Computed values

Ag substituting for Si at the Σ11 (113)[1-10] symmetric tilt grain boundary in fluorite CoSi2, solute coverage 1.07 atoms/nm²; DFT-PBEsol (remark: not checked against measurements); segregation energy at the most favourable site relative to the corresponding bulk CoSi2 site, negative if bound -1.36 eV